First-principles data

* ThPaPt4 (I4mm, tetragonal): r²SCAN net magnetization 0.00 μB per atom
* Li2GeTeO6 (R3, rhombohedral): a calculation of effective masses (r2SCAN on HSE06's structure, without spin-orbit coupling) abs(E_v↑ − E_v↓) 0.00 eV
* Li2Cu2H (R-3m, rhombohedral): GGA-PBEsol net magnetization 0.00 μB per atom
* Ni6SnTe2 (I4mm, tetragonal): r²SCAN density 8.86 g/cm^3, decomposition energy (negative if stable) 38 meV/atom, cohesive energy of the solid 4.11 eV/atom, total density of states (TDOS) at E_F 0.56 per eV per atom
* NaTaB4 (P6/mmm, hexagonal): r²SCAN mean atomic volume 10.2 Å^3/atom
* CaAl2Se4 (Cccm, orthorhombic): DD-r2SCANH with spin-orbit coupling energy by which the lowest direct gap exceeds the band gap with the DD-r2SCANH functional 0.08 eV
* BaAu2Bi2 (P21/m, monoclinic): GGA-PBE minimum plasma frequency over all directions 1.64 eV, intraband plasma frequency maximised over crystal directions 4.13 eV, rms Fermi velocity 6.08 10⁵ m/s, resistivity–mean free path product 27.3 10⁻¹⁶ Ω m², ρλ along the best axis 19.7 10⁻¹⁶ Ω m², resistivity–mean free path product along the least favorable axis 82.5 10⁻¹⁶ Ω m²
* SrMg2N2 (P63/mmc): r2SCAN+rVV10 DOS effective mass of electrons m_de 0.23 mₑ, electron effective mass in the lightest direction 0.20 mₑ, heaviest principal electron mass 0.27 mₑ, vertical energy gap from the conduction band edge to the next band up 1.73 eV, hole DOS mass 1.54 mₑ, minimum eigenvalue of the hole effective-mass tensor 0.31 mₑ